Formula, Space group, Theory, Remark, ΔE (vs. I41/amd phase) [meV atom⁻¹]
scheelite-type yttrium vanadate, I41/a, DFT-HSE06, doubtful: it includes the strain energy of another functional's geometry, 45.56
CuAu, Pm-3m, EAM (force field), -, 52.00
LuVO4, Cmcm, DFT (LDA), -, 100.2
strontium disilicide, R-3m, DFT-HSE06, doubtful: it includes the strain energy of another functional's geometry, -19.08